Formula; Symmetry; System; Theory; Result
NaH3ZnO3; P42bc; (110) surface, 7.6 Å film; HSEsol; theoretical smallest direct gap 4.952 eV
Na2SrO2; P-3m1; (11-20) slab, slab thickness = 11.2 Å; HSE06 hybrid DFT; surface energy 0.88 J/m²